Computed values

RPBE//rev-vdW-DF2 run on the reaction SiH3Cl* → SiH2Cl* + H* on Si-terminated tetragonal MoSi2(112) precovered with 1.8 C6H6 per nm², 1.65 nm² cell (remark: DFT didn't follow the whole path) finished: energy of the transition state relative to the gas-phase reactant = 0.69 eV
optB88-vdW//rev-vdW-DF2 run on SiCl4(ads) → SiCl3(ads) + Cl(ads) on TaSi2(10-12) (Si termination, F precoverage 15.7 nm⁻²), A = 1.53 nm² (remark: the same calculation in rev-vdW-DF2 missed its lab check on clean surfaces' barriers; the layer has a lower arrangement that the search missed; the barrier may be far too high, as the path may not begin at the reactant's lowest pose; the surface itself rearranges; counts from the reactant's rearranged layer; the top may be too high, as its layer is in a higher form than the reactant's; the search may have missed a lower arrangement of the layer; may include a further rebuilding of the surface) finished: energy of the transition state relative to the gas-phase reactant = 1.55 eV
optB88-vdW//rev-vdW-DF2 run on reaction Mo(PhMe)2* → Mo(PhMe)* + PhMe* on Mo(110) precovered with 1.1 PhMe per nm², A = 1.75 nm² (remark: the same calculation in rev-vdW-DF2 missed its lab check on clean surfaces' barriers; the barrier may be far too high, as the path may not begin at the reactant's lowest pose; the path may rise further; any barrier to entering the layer is left out; only an estimate, as no saddle converged) finished: energy of the transition state relative to the gas-phase reactant = -0.61 eV
optB88-vdW//rev-vdW-DF2 run on reaction Ru(dmbd)(CO)3* → Ru(dmbd)(CO)2* + CO* on Ru(10-15) precovered with 11.8 H per nm², 1.69 nm² cell, dmbd: 2,3-dimethylbutadiene (remark: the same calculation in rev-vdW-DF2 missed its lab check on clean surfaces' barriers) finished: energy of the transition state relative to the gas-phase reactant = -2.31 eV
optB88-vdW//rev-vdW-DF2 run on RhCl(CO)2(ads) → RhCl(CO)(ads) + CO(ads) on Cl-covered Rh(211), initial Cl coverage 5.6 atoms nm⁻², A = 1.07 nm² (remark: the same calculation in rev-vdW-DF2 missed its lab check on clean surfaces' barriers; the layer rearranges into a higher form than its reference, and a lower one may exist; any barrier to entering the layer is left out) finished: energy of the transition state relative to the gas-phase reactant = -2.61 eV
rev-vdW-DF2 run on loss of H from Ir(acac)(CO)2* to give Ir(CH3C(O)CC(CH3)O)(CO)2* and H* on Ir(111) precovered by Al at 11.2 per nm², 1.61 nm² cell, acac: acetylacetonate (remark: this method missed its lab check on clean surfaces' barriers; the barrier may be far too high, as the path may not begin at the reactant's lowest pose; the surface itself rearranges; the search may have missed a lower arrangement of the layer; the barrier may be too low, as DFT didn't follow the whole path) finished: energy of the transition state relative to the gas-phase reactant = -2.64 eV
rev-vdW-DF2 run on CH3CHCH2(ads) → CH2CHCH2(ads) + H(ads) on Si-terminated PtSi(011), axes b < a < c, at an Si precoverage of 15.8 nm⁻², A = 1.58 nm² (remark: this method missed its lab check on clean surfaces' barriers; the barrier may be too high, as the path starts above the reactants' lowest state; the surface itself rearranges; the search may have missed a lower arrangement of the layer) finished: energy of the transition state relative to the gas-phase reactant = 0.11 eV
RPBE//rev-vdW-DF2 run on splitting of surface-bound WOCl4 into adsorbed WCl4 and one oxygen adatom on the silicon-terminated (112) face of tetragonal WSi2 precovered with 5.6 iodine atoms per square nanometer, A = 1.24 nm² (remark: the layer has a lower arrangement that the search missed; the barrier may be too high, as the path starts above the reactants' lowest state; the surface itself rearranges; the layer rearranges into a higher form than its reference, and a lower one may exist; may include a further rebuilding of the surface) finished: energy of the transition state relative to the gas-phase reactant = 2.21 eV
rev-vdW-DF2 run on the reaction SiI3N(C(CH3)(NCH(CH3)2))(CH(CH3)2)* → SiI2N(C(CH3)(NCH(CH3)2))(CH(CH3)2)* + I* on Co/Si-terminated CoSi2(110) (remark: this method missed its lab check; further bonds break past the saddle) finished: energy of the transition state relative to the gas-phase reactant = -0.55 eV
RPBE//rev-vdW-DF2 run on the reaction AlCpCl2* → AlCpCl* + Cl* on Al-terminated NiAl(100) finished: energy of the transition state relative to the gas-phase reactant = -1.37 eV
RPBE//rev-vdW-DF2 run on the reaction SiH3N(CH3)2* → N(CH3)2* + SiH3* on Ni/Si-terminated NiSi(111) precovered with 0.6 iPr-dad per nm², 1.54 nm² cell, iPr-dad: 1,4-diisopropyl-1,4-diazabutadiene (remark: the top lies below the separated reactants or products) finished: energy of the transition state relative to the gas-phase reactant = 0.06 eV
r²SCAN+rVV10//rev-vdW-DF2 run on Si2H6(ad) → SiH3SiH2(ad) + H(ad) on RuSi(110) (CsCl prototype, Ru/Si-terminated) with TMM precoverage 2.1 nm⁻², 0.97 nm² cell, tmm: trimethylenemethane (remark: the same calculation in rev-vdW-DF2 missed its lab check on clean surfaces' barriers) finished: energy of the transition state relative to the gas-phase reactant = -2.32 eV, energy of the transition state less that on the clean surface, both relative to the gas = 0.21 eV